DFT results

We ran PBEsol on Hf4Se3Te (space group Cc) (Cc order with 38% unlike pairs) and found that its relative energy vs. C2 ordering is -11.56 meV per atom. When Ga2Al2PSb3 (space group P1) (P1 order with 42% unlike pairs) is calculated with B3LYP (remark: doubtful: it includes the strain energy of another functional's geometry), the relative energy vs. C2 ordering is 9.492 meV per atom. When As2O2S (space group P1) (P1 order with 56% unlike pairs) is calculated with HSE06+D3, the relative energy vs. C2 ordering is -32.83 meV per atom. When Cu2Ga2STe3 (space group Pc) (P1 order with 42% unlike pairs) is calculated with HSE06, the relative energy vs. C2 ordering is 9.251 meV per atom. We ran PET-OMAD-S (machine-learned potential) on Cu2HgSe2SnTe2 (space group P1) (P1 order with 67% unlike pairs) and found that its relative energy vs. C2 ordering is 4.800 meV per atom. When AlAs2BGaP (space group P1) (P1 order with 50% unlike pairs) is calculated with r²SCAN, the relative energy vs. C2 ordering is -0.560 meV per atom. When Mg2Ge2P3As (space group C2) (P1 order with 67% unlike pairs) is calculated with SOGGA (remark: doubtful: it includes the strain energy of another functional's geometry), the relative energy vs. C2 ordering is -0.009 meV per atom. We ran AM05 on Li2PbSnS2Se2 (space group P2) (P2 order with 44% unlike pairs) (remark: doubtful: it includes the strain energy of another functional's geometry) and found that its relative energy vs. C2 ordering is 4.851 meV per atom. We ran WC on Mg2Cd2TeSe3 (space group Cm) (remark: doubtful: it includes the strain energy of another functional's geometry) and found that its relative energy vs. C2 ordering is 1.096 meV per atom. We ran r²SCAN on Cd2MgTe3 (space group C222) (C222 order with 13% unlike pairs) and found that its relative energy vs. C2 ordering is -0.943 meV per atom. When SrAu2GeS2Se2 (space group P21212) (P21212 order with 54% unlike pairs) is calculated with HSE12s (remark: doubtful: it includes the strain energy of another functional's geometry), the relative energy vs. C2 ordering is -1.575 meV per atom. When Be2Ge2PSbAs2 (space group P1) (P1 order with 67% unlike pairs) is calculated with N12-SX (remark: doubtful: a label or description may not fit the structure that was computed), the relative energy vs. C2 ordering is 0.000 meV per atom. We ran PBEsol on Li2InGaSe2Te2 (space group Aem2) and found that its relative energy vs. C2 ordering is 36.61 meV per atom. When LuS4Te2Y3 (space group P1) (Cm order) is calculated with optB88-vdW (remark: doubtful: it includes the strain energy of another functional's geometry), the relative energy vs. C2 ordering is 0.166 meV per atom. When AlCl6Co (space group C2/m) is calculated with r²SCAN (remark: doubtful: it includes the strain energy of another functional's geometry), the relative energy vs. C2 ordering is -0.338 meV per atom. When Ag2Al2STe3 (space group Pc) (P1 order with 42% unlike pairs) is calculated with PBEsol+D3(BJ) (remark: doubtful: it includes the strain energy of another functional's geometry), the relative energy vs. C2 ordering is 9.468 meV per atom.